crystal, symmetry, theory, result
arsenic pentafluoride, No. 194, r2SCAN, shear modulus 4 GPa; Young's modulus 10 GPa
ZrSn2O6, No. 162, r2SCAN, formation energy -2.39 eV per atom
hexagonal strontium aluminate, No. 173, r2SCAN, shear modulus 46 GPa; Young's modulus 118 GPa
Ag2TeO2, No. 14, r2SCAN+rVV10, volume 15.9 Å³ per atom